crystal; method; result
triethyl(dimethylamido)tin(IV) at a process temperature of 120 °C; B3LYP-D3(BJ) saddle energies with OrbMol vibrations in transition-state theory and a hole-coating simulation; "log10 of the dose required to coat the hole (Pa·s) 1.46; log10 fractional coverage, slower-reacting surface -3.74"
(CH3)2BCl (T = 150 °C); B3LYP-D3(BJ) saddle energies with OrbMol vibrations in transition-state theory and a hole-coating simulation; "log10 of the dose required to coat the hole (Pa·s) 1.50; log10 fractional coverage, slower-reacting surface -3.75"
MeSiH2(NMe2) at a temperature of 300 °C; B3LYP-D3(BJ) saddle energies with OrbMol vibrations in transition-state theory and a hole-coating simulation; log10 of the dose required to coat the hole (Pa·s) 4.11
SiHF2(NMe2), 400 °C; B3LYP-D3(BJ) saddle energies with OrbMol vibrations in transition-state theory and a hole-coating simulation; "log10 of the dose required to coat the hole (Pa·s) 4.51; log10 fractional coverage, slower-reacting surface -3.14"